First-principles data

ilmenite-type ZnSnO3 [#148], Fe dopant on a Sn site, on 1 of 8 sublattice sites / PBEsol+U / net μ_spin per cell: 4 μ_B / largest on-site spin moment: 3.816 μ_B
Ag2 Ge1 Te4 Zn1 [#82], vanadium dopant on a Ge site, on 1 of 4 sublattice sites / DFT (PBEsol) / net μ_spin per cell: 1 μ_B / largest on-site spin moment: 1.270 μ_B
Hf2 Pt1 S4 Se2 [#156], neutral S vacancy defect (site 4 of 4), 36-atom supercell / rVV10 (remark: doubtful: the moment doesn't fit the electron count, so bands are partly filled on this k-mesh) / net μ_spin per cell: 1.087 μ_B / largest on-site spin moment: 0.092 μ_B
Ba2RuAlO6 (barium ruthenium aluminum oxide) [#166], neutral Al vacancy defect (site 2 of 2), 40-atom supercell / MS0 (remark: not the ground state) / net μ_spin per cell: 9 μ_B / largest on-site spin moment: 1.867 μ_B